First-principles data

Au2ZnSiS2Te2 in C2 by GGA-PBEsol -> lowest photon energy hν with α ≥ 10 μm⁻¹ 1.651 eV, reflectance (589 nm) 36.90 %, refractive index at 589 nm 3.930, k (589 nm) 0.780, refractive index at 193 nm 1.620, k (193 nm) 2.053